When La on Hf's site next to N on O's site in HfO2 (Pca21) (in its lowest form at each charge) is calculated with HSE06 (remark: the supercell may bias an open shell's anisotropy; not checked against measurements), the lowest principal value of the defect elastic dipole, q = +1, Fermi energy at the valence-band maximum (expansion positive) is 17.1 eV, the middle principal elastic dipole moment at charge +1, Fermi level at VBM (sign convention: positive expands the crystal) is 22.2 eV and the P_1 in the +1 charge state for E_F = E_v (elastic dipole principal values ordered P_1 ≥ P_2 ≥ P_3, positive for dilatation of the crystal) is 26.1 eV. When Hf on Al's site next to a vacancy of Al in theta-Al2O3 (C2/m) (in its lowest form at each charge) is calculated with r2SCAN (remark: the spin is unsure; the supercell may bias an open shell's anisotropy; not checked against measurements), the lowest eigenvalue of the elastic dipole tensor in charge state 0 (positive for lattice expansion) is -2.7 eV, the intermediate eigenvalue of the elastic dipole tensor in charge state 0 (positive for lattice expansion) is 2.1 eV and the largest principal value of the elastic dipole tensor in charge state 0 (positive for lattice expansion) is 19.3 eV. When Ti on Si's site next to interstitial H in 4H-SiC (P63mc) (in its lowest form at each charge) is calculated with r2SCAN (remark: not checked against measurements), the lowest principal value of the defect elastic dipole, q = +1, Fermi energy at the valence-band maximum (expansion positive) is 6.1 eV, the middle principal elastic dipole moment at charge +1, Fermi level at VBM (sign convention: positive expands the crystal) is 17.4 eV and the P_1 in the +1 charge state for E_F = E_v (elastic dipole principal values ordered P_1 ≥ P_2 ≥ P_3, positive for dilatation of the crystal) is 17.8 eV.